First-principles data

| Formula | Symmetry | Case | Method | Result |
|---|---|---|---|---|
| hexagonal ReB$_{2}$ | P6$_{3}$/mmc | - | r²SCAN | DOS within ~0.2 eV of E$_{F}$ 0.198 states/eV per atom; direction-averaged ω$_{p}$ 6.189 eV; Drude plasma frequency for light polarized in the basal plane 4.587 eV; free-carrier plasma energy in the c direction 8.534 eV; (ρλ)_avg over directions 11.09 10⁻¹⁶ Ω m²; basal-plane ρλ 17.73 10⁻¹⁶ Ω m² |
| LaB$_{6}$ | Pm$\bar{3}$m | -2.4% biaxial strain in (001), no Poisson relaxation | WC | DOS within ~0.2 eV of E$_{F}$ 0.122 states/eV per atom |